{"compound": "Sr2NiSbO6", "space_group": "I4/m", "method": "r2SCAN+U", "one-dimensional rms displacement of Sr atoms at 0 K [Å]": 0.040, "one-dimensional rms displacement of Ni atoms at 0 K [Å]": 0.036, "one-dimensional rms displacement of Sb atoms at 0 K [Å]": 0.028, "one-dimensional rms displacement of O atoms at 0 K [Å]": 0.059}
{"compound": "CHf2Tl MAX phase", "method": "r²SCAN", "D(EF) with spin-orbit interaction [per eV per atom]": 0.24}
{"compound": "P2-NaCoO2", "space_group": "P63/mmc", "method": "r2SCAN+U", "αe": 1.35, "electron polaron stabilization energy [meV]": 93, "electron polaron effective mass [mₑ]": 1.6, "Fröhlich α (holes)": 2.23, "Eb (hole polaron) [meV]": 157, "polaron-renormalized hole effective mass [mₑ]": 5.5}
{"compound": "AcOBr (actinium oxybromide)", "space_group": "P4/nmm", "system": "at 600 K", "method": "r²SCAN", "frequency at which the normalised accumulated lattice thermal conductivity reaches 50% [cm^-1]": 61, "frequency at which the normalised accumulated lattice thermal conductivity reaches 90% [cm^-1]": 323}
{"compound": "1H-AlCaSi", "space_group": "P-6m2", "method": "r²SCAN", "vibrational free energy F_vib at T = 50 K [meV atom⁻¹]": 41, "vibrational free energy F_vib at T = 100 K [meV atom⁻¹]": 38, "vibrational free energy F_vib at T = 200 K [meV atom⁻¹]": 23, "vibrational free energy F_vib at T = 298 K [meV atom⁻¹]": -2, "vibrational free energy F_vib at T = 600 K [meV atom⁻¹]": -119, "vibrational free energy F_vib at T = 1000 K [meV atom⁻¹]": -333}
{"compound": "ZnSO4 (zinc sulphate)", "space_group": "F-43m", "method": "r²SCAN", "remark": "signs depend on the cell's orientation", "NLO coefficient d14 [pm/V]": -0.05}
{"compound": "GeO3Sn", "space_group": "R-3", "method": "r2SCAN+rVV10", "one-dimensional rms displacement of Sn atoms at 298 K [Å]": 0.086, "one-dimensional rms displacement of Ge atoms at 298 K [Å]": 0.077, "one-dimensional rms displacement of O atoms at 298 K [Å]": 0.088}
{"compound": "O9P2Sn4", "space_group": "P2_1/c", "method": "r²SCAN", "high-frequency dielectric constant": 3.96, "vibrational part of the static dielectric constant": 6.64, "refractive index n": 1.99, "birefringence Δn": 0.065, "electronic zero-frequency reflectivity R(0)": 0.110, "αe [Å³ per formula unit]": 28.9}
{"compound": "ZnSnVF6", "space_group": "P-31c", "method": "r2SCAN+U", "minimum Zn–F interatomic distance [Å]": 2.04, "minimum V–F interatomic distance [Å]": 2.09, "minimum Sn–F interatomic distance [Å]": 2.41}
{"compound": "Hf2La2O5Se2", "space_group": "I4/mmm", "method": "r²SCAN", "minimum Hf–O interatomic distance [Å]": 1.93, "minimum La–O interatomic distance [Å]": 2.60, "minimum La–Se interatomic distance [Å]": 3.04}
{"compound": "CaFe2P2", "space_group": "I4/mmm", "method": "r²SCAN", "DOS-weighted average phonon frequency ωav [cm^-1]": 231, "first-moment Debye temperature [K]": 444, "largest phonon DOS gap [cm^-1]": 0, "zero-point energy (ZPE) [meV atom⁻¹]": 43.0, "specific heat at constant volume at 298 K [kJ/(kg K)]": 0.519}
{"compound": "Ag3Mg2O6Sb", "space_group": "P3_112", "method": "r²SCAN", "thermal pressure coefficient along the a axis at 300 K [MPa/K]": 3.0, "b-axis thermal pressure coefficient at 300 K [MPa/K]": 3.0, "thermal pressure coefficient along the c axis at 300 K [MPa/K]": 2.3}
{"compound": "As2Ba2Mg2O", "space_group": "C2/m", "method": "r²SCAN", "αe": 1.44, "electron polaron stabilization energy [meV]": 37, "electron polaron effective mass [mₑ]": 0.51, "average longitudinal optical (LO) phonon energy [meV]": 25}
{"compound": "BF3Fe3O3", "space_group": "P6_3/m", "system": "at 300 K", "method": "r2SCAN+U", "upper cut-off frequency enclosing 50% of the integrated spectral thermal conductivity κ(ω) for 100 nm grains [cm^-1]": 73, "upper cut-off frequency enclosing 90% of the integrated spectral thermal conductivity κ(ω) for 100 nm grains [cm^-1]": 216}
{"compound": "Ge4SeSnTe4", "space_group": "R3m", "system": "conduction electrons", "method": "r2SCAN + spin-orbit coupling", "remark": "The undoped crystal's own electrons and holes change the coefficient by 10 μV/K or more up to 10¹⁸ per cm³ at 600 K and up to 10¹⁹ at 900 K, and the second set's often at heavier doping and lower temperature too. Those values hang on the gap, and on giving electrons and holes the same relaxation time. r2SCAN usually makes a gap too narrow. HSE06 gives these bands a gap of 0.61 eV", "Seebeck coefficient S at T = 600 K and doping concentration 1e+18 cm⁻³ [μV K⁻¹]": -364, "Seebeck coefficient S at T = 600 K and doping concentration 1e+19 cm⁻³ [μV K⁻¹]": -355, "Seebeck coefficient S at T = 600 K and doping concentration 1e+20 cm⁻³ [μV K⁻¹]": -194, "Seebeck coefficient S at T = 600 K and doping concentration 1e+21 cm⁻³ [μV K⁻¹]": -101}
{"compound": "CuScSe2SrTe", "space_group": "Cmcm", "method": "r2SCAN and r2SCAN+rVV10", "εs": 19.2}
{"compound": "Ag2F6Se", "space_group": "C2/m", "system": "holes", "method": "HSE06 + spin-orbit coupling", "Seebeck coefficient S at T = 600 K and doping concentration 1e+18 cm⁻³ [μV K⁻¹]": 684, "Seebeck coefficient S at T = 600 K and doping concentration 1e+19 cm⁻³ [μV K⁻¹]": 486, "Seebeck coefficient S at T = 600 K and doping concentration 1e+20 cm⁻³ [μV K⁻¹]": 292, "Seebeck coefficient S at T = 600 K and doping concentration 1e+21 cm⁻³ [μV K⁻¹]": 126}
{"compound": "FeGa3 (iron trigallide)", "space_group": "P4_2/mnm", "method": "r²SCAN", "hole Fröhlich mass [mₑ]": 2.4, "Frohlich mass (electron) [mₑ]": 1.0}
{"compound": "Cu2BeSnTe4", "space_group": "I-4", "system": "holes", "method": "HSE06 + spin-orbit coupling", "Seebeck coefficient S at T = 900 K and doping concentration 1e+18 cm⁻³ [μV K⁻¹]": 93, "Seebeck coefficient S at T = 900 K and doping concentration 1e+19 cm⁻³ [μV K⁻¹]": 364, "Seebeck coefficient S at T = 900 K and doping concentration 1e+20 cm⁻³ [μV K⁻¹]": 214, "Seebeck coefficient S at T = 900 K and doping concentration 1e+21 cm⁻³ [μV K⁻¹]": 86}
{"compound": "Er2O2S (erbium oxysulfide)", "space_group": "P-3m1", "method": "r²SCAN", "one-dimensional rms displacement of Er atoms at 0 K [Å]": 0.029, "one-dimensional rms displacement of O atoms at 0 K [Å]": 0.052, "one-dimensional rms displacement of S atoms at 0 K [Å]": 0.047}
{"compound": "AlPSi", "space_group": "P3m1", "system": "holes", "method": "r2SCAN + spin-orbit coupling", "Seebeck coefficient S at T = 600 K and doping concentration 1e+18 cm⁻³ [μV K⁻¹]": 619, "Seebeck coefficient S at T = 600 K and doping concentration 1e+19 cm⁻³ [μV K⁻¹]": 421, "Seebeck coefficient S at T = 600 K and doping concentration 1e+20 cm⁻³ [μV K⁻¹]": 231, "Seebeck coefficient S at T = 600 K and doping concentration 1e+21 cm⁻³ [μV K⁻¹]": 83}
{"compound": "Ca5Ge3", "space_group": "I4/mcm", "method": "HSE06 + spin-orbit coupling", "intrinsic carrier concentration at 300 K [per cm³]": 9.5e+19, "intrinsic carrier concentration at 600 K [per cm³]": 1.7e+20, "intrinsic carrier concentration at 900 K [per cm³]": 2.7e+20}
{"compound": "CoCr4MnS8", "space_group": "F-43m", "method": "r²SCAN", "remark": "without LO-TO splitting", "top zone-centre optical mode [cm^-1]": 372}
{"compound": "GaNd3", "space_group": "Pm-3m", "method": "r²SCAN", "ħΩ_p [eV]": 4.1, "root-mean-square Fermi velocity [×10⁶ m/s]": 0.37, "logarithmic average phonon frequency ω_log [meV]": 6.8, "coupling-weighted RMS phonon energy [meV]": 8.2, "product λ⟨ω²⟩ of electron-phonon coupling strength and mean-square phonon energy [meV²]": 130, "phonon energy at which the cumulative electron-phonon coupling λ(ω) reaches half its total [meV]": 6.6}